DFT results

Crystal, Space group, Theory, Result
WZn3N4, I-42m, DFT-r2SCAN, elastic constant (C11) 225 GPa; elastic constant (C12) 130 GPa; elastic constant (C13) 133 GPa; elastic constant (C33) 221 GPa; elastic constant (C44) 87.9 GPa; elastic constant (C66) 90.8 GPa
Hf4Ti3, P63/m, DFT-r2SCAN, states at the Fermi level per eV per atom of its element (Hf 5d) 0.66; states at the Fermi level per eV per atom of its element (Ti 3d) 0.91
calcium ruthenium trioxide (CaRuO3), Pnma, DFT-r2SCAN, "electrons per atom (filled shells, Ru 4d) 5.9; band centre from the Fermi level (filled shells, Ru 4d) -4.05 eV; electrons per atom (filled shells, O 2p) 5.0; band centre from the Fermi level (filled shells, O 2p) -4.49 eV"
Zr7PS12, R-3, DFT-r2SCAN, nearest neighbours (Zr–S) 2.49 Å; nearest neighbours (Zr–P) 2.70 Å